DFT results

[HSE] intermetallic Sr₂MgAu₃Al₄ [C222], point defect Tl_{Al} (site 1 of 3), 1 in every 12 substituted: substitution energy E_sub = 0.90 eV
[SevenNet-l3i5 (machine-learned potential)] barium aluminum oxide Ba₃AlO₅ [I4/mcm], point defect Y_{Ba} (10-fold site), 1 in every 24 substituted: substitution energy E_sub = -2.56 eV